First-principles data

RuIrSi4 (R-3m), (11-20) surface, 5.7 Å film by PBEsol -> E_vac − EF 4.84 eV
nickel silicide (NiSi), (001) film, approximately 11 Å thick by PBE -> E_vac − EF 4.47 eV
europium germanide (EuGe2) (P6/mmm), (11-20) surface plane, 8.8 Å thin film by PBE -> E_vac − EF 3.64 eV
Pt-Al compound Pt2Al3 (P-3m1), (10-10) surface plane, 10.9 Å thin film by PBEsol -> E_vac − EF 4.75 eV
orthorhombic CuTe, sheet, 2-layer by rev-vdW-DF2 -> E_vac − EF 4.68 eV
SnPb2Si3Ge6 (10-10) surface (P31m), 6.2 Å thin film by PBEsol -> E_vac − EF 4.07 eV
NiSb2Te4 (R-3m), sheet, 2 layers by rev-vdW-DF2 -> E_vac − EF 4.40 eV
Nb-W compound NbW (Cmmm), (010) surface plane, 11.4 Å thin film by LDA -> E_vac − EF 4.86 eV
hafnium silicide (Hf2Si) (I4/mcm), (100) surface plane, 12.9 Å thin film by WC -> E_vac − EF 2.57 eV
Ba2GeSi, (010) film, about 8 Å thick (on the ordered crystal's own axes) by PBE -> E_vac − EF 3.09 eV
Cu-Sn compound CuSn4, (110) film, around 8 angstroms thick, outermost tin swapped out for indium by PBEsol (remark: doubtful) -> E_vac − EF 4.20 eV
iridium platinum germanide (IrPtGe2) (Pmn2_1), (100) surface plane, 7.3 Å thin film by SCAN -> E_vac − EF 4.89 eV
WSiC2 (11-20) surface (P3m1), 4.6 Å thin film by r²SCAN -> E_vac − EF 4.41 eV
Ni-Cu-Al compound NiCuAl (I4mm), (110) surface plane, 10.3 Å thin film by PBEsol -> E_vac − EF 4.88 eV
CrGeTe2 (001) surface (Pnnm), 8.1 Å thin film by HSE06 (remark: doubtful: this k-mesh is coarse for a metal) -> E_vac − EF 4.73 eV
HfTiGeSi3 (100) surface (C2), 8.6 Å thin film by PBEsol -> E_vac − EF 4.15 eV
zirconium molybdenum nitride (ZrMoN2) (P-6m2), (11-20) surface plane, 8.8 Å thin film by PBE -> E_vac − EF 3.81 eV
orthorhombic InS (010) surface, 16.0 Å thin film by PBEsol -> E_vac − EF 4.36 eV
rutile MoO2 (001) surface, 7.9 Å thin film by PBEsol -> E_vac − EF 4.05 eV [experiment: MoO2 (P21/c): work function = 5.9 eV (photoemission spectroscopy)]
Rh-Co compound RhCo (P-6m2), (11-20) surface plane, 5.3 Å thin film by revPBE -> E_vac − EF 4.03 eV
1T-PtSSe, sheet, 3-layer by LDA (remark: doubtful) -> E_vac − EF 5.81 eV
NiSb2 (Pnnm), (010) surface, 6.4 Å film by r²SCAN -> E_vac − EF 4.50 eV
GeSSe (P2/m), sheet, 3-layer by PBEsol -> E_vac − EF 5.72 eV
α′-Ag3In (111) surface (Pm-3m), 4.9 Å thin film by r2SCAN+D4 -> E_vac − EF 4.22 eV
MoSi2-type Cr2Al (100) surface, 8.9 Å thin film by PBE (remark: doubtful) -> E_vac − EF 3.94 eV
rutile WO2 (001) surface (P4_2/mnm), 6.8 Å thin film by PBE -> E_vac − EF 4.03 eV [experiment: WO2 (P21/c): work function = 4.95 eV]
Pd7Se2 (P21/c), (010) surface, 10.7 Å film by LDA -> E_vac − EF 5.10 eV
B2 ScAg (110) surface, 12.0 Å thin film by PW91 -> E_vac − EF 3.61 eV
Co-Mn compound CoMn (Pm-3m), (110) surface plane, 9.9 Å thin film by PBEsol -> E_vac − EF 4.80 eV
Hf2Zr2C3N (11-20) surface (R-3m), 6.5 Å thin film by LDA -> E_vac − EF 3.01 eV
CoAl2, (001) film, about 8 Å thick by r²SCAN (remark: doubtful) -> E_vac − EF 3.24 eV
hafnium molybdenum nitride (HfMoN2) (P-6m2), (11-20) surface plane, 7.3 Å thin film by PBEsol -> E_vac − EF 3.27 eV